Simulation summary

We ran HSE06 (relaxed in HSE06) on an interstitial O2 molecule in a-InGaO with In:Ga = 1:1 (void-adjacent site where it sits as triplet O2 in charge state 0, neither O bonded to a metal) (remark: a learned potential made the glass; not checked against measurements, and a related check on crystals missed; one site in one model) and found that its transition level (0/2-) below E_c is 0.83 eV, its acceptor level (0/-) below E_c is 0.94 eV and its double acceptor level (-/2-) below E_c is 0.71 eV.
When one H atom captured in an O vacancy in a-InGaZnO_x (In:Ga:Zn = 3:1:1) (site-averaged) is calculated with HSE06 (relaxed in HSE06) (remark: a learned potential made the glass; not checked against measurements; the RPA puts such levels lower in energy; leaves out sites that trap nothing, so probably too deep for the whole film; some of its traps are shallow in r2SCAN, and may ionise in a larger cell), the transition level (+/-) below E_c is -0.99 eV and the E_C − ε(+1/-1) after any downhill hop in each charge state is -1.11 eV.
We ran HISS on oxygen interstitial defect in amorphous In-Ga-Zn oxide of metal composition In:Ga:Zn = 2:1:1 (at a site where it rests at charge 0 as a peroxide ion, with O bonded to In at 2.25 Å, In at 2.38 Å, In at 2.43 Å, and O bonded to In at 2.27 Å, Ga at 2.34 Å, In at 2.47 Å) (remark: a learned potential made the glass; not checked against measurements, and a related check on crystals missed; a single hole may be bound too weakly; one site in one model; includes a lasting rearrangement of the glass) and found that its acceptor level (0/-) below E_c is 1.03 eV, its double acceptor level (-/2-) below E_c is 1.49 eV, its acceptor ionization energy (0/-) is 2.22 eV and its double acceptor level (-/2-) above E_v is 1.76 eV.
When Sb_B in free-standing monolayer h-BN is calculated with r²SCAN+rVV10 + spin-orbit coupling (remark: the conduction band edge is a weakly bound state; such values missed their lab check), the acceptor level (0/-) below E_c is 0.27 eV.
We ran DD-PBE0 on N_O in low-density a-InGaZnO4 (4.75 g/cm³) (original O-site coordination: 1 Ga + 2 In at 1.82, 2.07 and 2.17 Å, respectively) (remark: a learned potential made the glass; not checked against measurements, and a related check on crystals missed; one site in one model) and found that its transition level (+/-) below E_c is 1.71 eV and its transition level (+/-) above E_v is 2.56 eV.
We ran HSE06 hybrid DFT on oxygen interstitial defect in amorphous In-Ga-Zn oxide of metal composition In:Ga:Zn = 3:2:1 (where, in charge state 0, a peroxide bond joins an O with 2.13 and 2.27 Å bonds to In and an O with 2.23, 2.25 and 2.34 Å bonds to In) (remark: a learned potential made the glass; not checked against measurements, and a related check on crystals missed; the RPA puts such levels lower in energy; one site in one model) and found that its transition level (0/2-) below E_c is 1.00 eV.
We ran HISS on missing oxygen atom in amorphous In-Ga oxide with an In-to-Ga atomic ratio of 2:1 (180-atom cell, configuration 3) (remark: a learned potential made the glass; not checked against measurements) and found that its +2/0 transition level depth below the conduction band edge, from the global-minimum site of each charge state is -0.15 eV.
When an O-O dimer formed by self-trapped holes (peroxide, defect charge +2) in an amorphous oxide with cation ratio In:Ga:Zn = 5:1:3 (avg. of sites at the VB top) is calculated with HISS (remark: a learned potential made the glass; not checked against measurements, and a related check on crystals missed), the transition level (2+/0) below E_c is 1.70 eV and the transition level (2+/0) above E_v is 1.31 eV.
We ran r2SCAN meta-GGA on O_i in a-Ga-Zn-O (Ga:Zn = 2:1) (at a site where it rests at charge 0 as a peroxide ion, with O bonded to Ga at 1.92 Å, Zn at 1.96 Å, and O bonded to Ga at 1.87 Å) (remark: a learned potential made the glass; not checked against measurements, and a related check on crystals missed; the RPA puts such levels lower in energy; one site in one model; the holes would rather be in the valence band) and found that its transition level (0/2-) below E_c is 1.62 eV.
We ran HSE06 hybrid DFT on an O-O dimer formed by self-trapped holes (peroxide, defect charge +2) in an amorphous oxide with cation ratio In:Ga:Zn = 1:1:4 (on atoms within a few Å of an O site at the VBM, initial O–Zn bond lengths 1.93, 1.98, 2.00 and 2.04 Å) (remark: a learned potential made the glass; not checked against measurements, and a related check on crystals missed; one site in one model) and found that its transition level (2+/0) below E_c is 1.77 eV and its transition level (2+/0) above E_v is 0.64 eV.
We ran HISS on oxygen interstitial defect in amorphous In-Ga-Zn oxide of metal composition In:Ga:Zn = 1:3:2 (at a site where it rests at charge 0 as a peroxide ion, with O bonded to Zn at 2.06 Å, In at 2.16 Å, Zn at 2.17 Å, and O bonded to Zn at 1.94 Å, Zn at 1.99 Å) (remark: a learned potential made the glass; not checked against measurements, and a related check on crystals missed; one site in one model) and found that its transition level (0/2-) below E_c is 1.69 eV and its transition level (0/2-) above E_v is 1.99 eV.
When an interstitial O2 molecule in a-GaZnO with Ga:Zn = 1:2 (void-adjacent site where it sits as triplet O2 in charge state 0, neither O bonded to a metal) is calculated with HSE06 (relaxed in HSE06) (remark: a learned potential made the glass; not checked against measurements, and a related check on crystals missed; one site in one model), the transition level (0/2-) below E_c is 0.77 eV, the acceptor level (0/-) below E_c is 0.70 eV and the double acceptor level (-/2-) below E_c is 0.83 eV.